We ran r2SCAN+rVV10 with HSE06 band edges on Imm2 Cu2SnTe3(101) on P-3m1 CaMg2Bi2(0001) (remark: this method failed a lab check: a barrier's change between two metals on one substrate) and found that its Φ<sub>Bn</sub> is 0.760 eV.
When monolayer MoSe2 on Sb(01-12) is calculated with r2SCAN+rVV10 with HSE06 band edges (remark: this method failed a lab check: a barrier's change between two contacts, against spectra), the Φ<sub>Bn</sub> is 0.533 eV and the Φ<sub>Bp</sub> is 1.27 eV.
When a film of Tm(0001) (P6<sub>3</sub>/mmc) on AgScO<sub>2</sub>(01-12) (R-3m) is calculated with r2SCAN+rVV10 with HSE06 band edges (remark: this method failed a lab check: a barrier's change between two metals on one substrate; 4f levels left out), the Φ<sub>Bn</sub> is 1.25 eV and the Φ<sub>Bp</sub> is 2.27 eV.
When a film of TiB<sub>2</sub>(0001) (P6/mmm) on Cu<sub>2</sub>MgSiS<sub>4</sub>(010) (Pmn2<sub>1</sub>), fit 2 is calculated with r2SCAN+rVV10 with HSE06 band edges (remark: this method failed a lab check: a barrier's change between two metals on one substrate), the Φ<sub>Bn</sub> is 1.58 eV and the Φ<sub>Bp</sub> is 1.52 eV.
We ran r2SCAN+rVV10 with HSE06 band edges on a film of Re(10-10) (P6<sub>3</sub>/mmc) on LaSb<sub>5</sub>O<sub>12</sub>(10-11) (R-3m) (remark: this method failed a lab check: a barrier's change between two metals on one substrate) and found that its Φ<sub>Bn</sub> is 1.03 eV and its Φ<sub>Bp</sub> is 3.67 eV.
We ran r2SCAN+rVV10 with HSE06 band edges on a film of Ag(111) (Fm-3m) on RbNdSe<sub>2</sub>(10-14) (R-3m), fit 2 (remark: this method failed a lab check: a barrier's change between two metals on one substrate; 4f levels left out) and found that its Φ<sub>Bn</sub> is 0.646 eV and its Φ<sub>Bp</sub> is 1.86 eV.
When a film of Rh<sub>2</sub>P(110) (Fm-3m) on Cu<sub>3</sub>TaSe<sub>4</sub>(110) (P-43m) is calculated with r2SCAN+rVV10 with HSE06 band edges (remark: this method failed a lab check: a barrier's change between two metals on one substrate), the Φ<sub>Bn</sub> is 1.47 eV and the Φ<sub>Bp</sub> is 0.922 eV.
Experimentally, Os on CdS has a Schottky barrier for electrons of 0.53 eV (300 K, n-type; average where reported values spread). When Os on top of CdS(000-1) is calculated with r2SCAN with HSE06 band edges (remark: this method failed a lab check: a barrier's change between two contacts on one III–V crystal; this method failed a lab check: a barrier's change between two nitrides or other such compounds on Si or Ge), the Φ<sub>Bn</sub> is 0.587 eV and the Φ<sub>Bp</sub> is 1.58 eV.
When a film of CuAl(11-2) (C2/m) on Sc<sub>2</sub>O<sub>2</sub>S(0001) (P6<sub>3</sub>/mmc) is calculated with r2SCAN+rVV10 with HSE06 band edges (remark: this method failed a lab check: a barrier's change between two metals on one substrate), the Φ<sub>Bn</sub> is 0.559 eV and the Φ<sub>Bp</sub> is 2.68 eV.
When CuAu(101)/MgGa<sub>2</sub>O<sub>4</sub>(001) is calculated with r2SCAN+rVV10 with HSE06 band edges, the Φ<sub>Bn</sub> is 2.22 eV.
We ran r2SCAN+rVV10 with HSE06 band edges on Imm2 Cu2SnTe3(010) on I4/mmm BaO2(110), fit 3 (remark: this method failed a lab check: a barrier's change between two metals on one substrate) and found that its Φ<sub>Bn</sub> is 2.08 eV and its Φ<sub>Bp</sub> is 1.78 eV.
When R-3m Pt2Te3(0001) on Fm-3m Cs2ZrCl6(110), fit 2 is calculated with r2SCAN+rVV10 with HSE06 band edges (remark: this method failed a lab check: a barrier's change between two metals on one substrate), the Φ<sub>Bn</sub> is 1.31 eV and the Φ<sub>Bp</sub> is 3.61 eV.
When a film of TiSi(001) (Pnma) on Al<sub>2</sub>TiO<sub>5</sub>(011) (Cmcm) is calculated with r2SCAN+rVV10 with HSE06 band edges (remark: this method failed a lab check: a barrier's change between two metals on one substrate), the Φ<sub>Bn</sub> is 0.762 eV and the Φ<sub>Bp</sub> is 3.96 eV.
When 1L InSe contacted by Td-MoTe<sub>2</sub> is calculated with r2SCAN+rVV10 with HSE06 band edges (remark: this method failed a lab check: a barrier's change between two contacts, against spectra), the Φ<sub>Bn</sub> is 0.778 eV and the Φ<sub>Bp</sub> is 1.63 eV.
When Hf on top of BeTe(110) is calculated with r2SCAN with HSE06 band edges (remark: this method failed a lab check: a barrier's change between two contacts on one III–V crystal; this method failed a lab check: a barrier's change between two nitrides or other such compounds on Si or Ge), the Φ<sub>Bn</sub> is 1.43 eV and the Φ<sub>Bp</sub> is 0.983 eV.
We ran r2SCAN+rVV10 with HSE06 band edges on Cu(111)/TiO2-terminated BaTiO<sub>3</sub>(001) and found that its Φ<sub>Bn</sub> is 0.0224 eV.